DFT results

| formula | symmetry | case | method | result |
|---|---|---|---|---|
| RuInGa₂ | P2₁/c, No. 14 | - | r2SCAN+rVV10 | mean atomic volume 18.9 Å³ per atom |
| Sr2Rh5B4 | Fmmm | - | r2SCAN meta-GGA | modulus of rigidity (G) 87 GPa; Young's modulus 221 GPa |
| Bi₂Ti₃O₉ | P2₁/m, No. 11 | - | r2SCANh | mean atomic volume 12.1 Å³ per atom |
| SrO₂ | Pa3̄, No. 205 | - | r2SCAN+rVV10 | magnetic moment per atom 0.00 μ_B/atom |
| Nd4O5Se | P-3m1 | (0001) surface | r2SCAN+rVV10 | surface formation energy 1.18 J/m^2 |
| ScAl₂₀N₁₉ | P3m1, No. 156 | - | r2SCAN meta-GGA | magnetic moment per atom 0.00 μ_B/atom |
| Rh₂MnGa | Fm3̄m, No. 225 | - | r2SCAN meta-GGA | heat of formation -0.69 eV per atom |
| HoCuO₃ | Pnma, No. 62 | - | r2SCAN+U | mean atomic volume 10.6 Å³ per atom |
| CaPbLuTaO₆ | P2₁, No. 4 | - | r2SCAN meta-GGA | mean atomic volume 13.4 Å³ per atom |
| Dy₆H₈S₅ | R3̄m, No. 166 | - | r2SCAN+rVV10 | ρ 7.31 g/cm3; energy above the lowest-energy combination of other phases 9 meV per atom |
| Hf₄C₃S | P6₃/mmc, No. 194 | (0001) slab | r2SCAN meta-GGA | surface formation energy 1.42 J/m^2 |
| Hf₈C₃N₂ | C2/m, No. 12 | (201̄) slab | r2SCAN meta-GGA | surface formation energy 1.93 J/m^2 |
| chalcopyrite CuGaTe2 | I-42d | temperature: 600, bands: hse06, carriers: electrons, doping: 19 | r2SCAN's bands fitted to HSE06's (with spin-orbit coupling) | band gap used in the calculation (HSE06 with spin-orbit coupling) 1.13 eV |
| CdIr₂Se₄ | Fd3̄m, No. 227 | - | r2SCAN meta-GGA | modulus of rigidity (G) 37 GPa; Young's modulus 98.8 GPa |
| LiCaBr₃Cl₂ | Pnma, No. 62 | - | r2SCAN meta-GGA | computed Eg^dir 2.11 eV; computed SOC-corrected band gap 1.99 eV |
| LiMg₅B₁₂ | P6/mmm, No. 191 | - | r2SCAN meta-GGA | magnetic moment per atom 0.00 μ_B/atom |